Calculated properties

* BaCaTi$_2$O$_6$ (Pmm2): DFT-r2SCAN bulk elastic modulus 114 GPa
* Pt2B (Pnnm): DFT-r2SCAN bulk elastic modulus 241 GPa
* cubic barium cerate: r2SCAN+rVV10 bulk elastic modulus 126 GPa
* Ag$_4$CuIr$_3$(SO$_4$)$_8$ (P-1): DFT-r2SCAN bulk elastic modulus 51 GPa
* Mg4CdSe5 (P3m1): r2SCAN+rVV10 bulk elastic modulus 51 GPa
* FeB2 (Pnma): r2SCAN+rVV10 bulk elastic modulus 331 GPa
* Ag$_3$ZnIn$_3$ (R-3): DFT-r2SCAN bulk elastic modulus 67 GPa
* ScTiN2 (I41/amd): DFT-r2SCAN bulk elastic modulus 253 GPa
* orthorhombic Y$_3$Ge$_5$: DFT-PBEsol bulk elastic modulus 83 GPa
* Ba$_3$Ru$_2$O$_7$ (I4/mmm): r2SCAN+U bulk elastic modulus 126 GPa
* diiron boride (Fe$_2$B) (I4/mcm): DFT-PBEsol bulk elastic modulus 246 GPa; vs experiment: bulk modulus = 164 GPa
* Hf$_{15}$TiO$_{32}$ (Cm): DFT-r2SCAN bulk elastic modulus 246 GPa